Task: estimate the DFT-r2SCAN result for Zn2Mg2Sr (C2/m).
Answer: reflectance at 450 nm 64 %, reflectance at 550 nm 59 %, reflectance at 633 nm 62 % and reflectance at 650 nm 62 %

Q: What does DFT-r2SCAN give for Sc2GeTe (P63/mmc)?
A: The reflectance at 450 nm is 41 %, the reflectance at 550 nm is 38 %, the reflectance at 633 nm is 43 % and the reflectance at 650 nm is 43 %.

Q: What does DFT-r2SCAN give for Pt2IrSb6 (P-31m)?
A: The (ρλ)_max (worst transport axis) is 35.5 ×10⁻¹⁶ Ω m².

Q: What does DFT-r2SCAN give for Rb2PbSe2O8 (R-3m)?
A: The effective mass of electrons is 0.63 mₑ.

Task: estimate the DFT-r2SCAN result for PtAgIO6 (P-31c).
Answer: energy above hull (E_hull) 8 meV per atom, energy of cohesion 3.36 eV atom⁻¹, D_calc 7.28 g/cm³ and heat of formation with spin-orbit effects included -0.381 eV atom⁻¹

Q: What does r2SCAN+rVV10 give for RhBa2As (Amm2)?
A: The D_calc is 6.30 g/cm³.

Q: What does r2SCAN+rVV10 give for Rb2LiGeBr5 (Cmc21)?
A: The mean net atomic charge of Rb from Bader analysis is 0.84 e, the mean net atomic charge of Li from Bader analysis is 0.90 e, the mean net atomic charge of Ge from Bader analysis is 1.01 e and the mean net atomic charge of Br from Bader analysis is -0.72 e.

Task: estimate the r2SCAN+rVV10 result for C15H15NO4S (P-1).
Answer: mean atomic volume 9.5 Å3/atom